{"compound": "an O vacancy near the interface of GeO2 on Ge(001)", "system": "0.6 Å into the amorphous GeO2 from interface 1, total charge 0, reaction: Ge-Ge + HF → Ge-F + H-Ge", "method": "RPBE + transition-state theory with a kT/h prefactor", "remark": "one path at one site in one model; the bonds that change differ from those named; may include a change elsewhere in the stack; not checked against measurements", "log10 of the zero-point-energy-corrected forward reaction frequency in Hz (s⁻¹) at 125 °C": 4.3, "log10 of the zero-point-energy-corrected forward reaction frequency in Hz (s⁻¹) at 400 °C": 8.1}
{"compound": "amorphous Ga-Zn oxide (Ga:Zn = 1:5)", "system": "O atom (bonded to 2 Ga and 1 Zn at 1.78 to 2.00 Å), defect-free, quenched sample 1", "method": "r²SCAN", "remark": "such values missed their lab check; a learned potential made the glass", "electric quadrupole coupling constant C_Q of the O-17 nucleus [MHz]": 5.12, "electric field gradient asymmetry parameter": 0.66}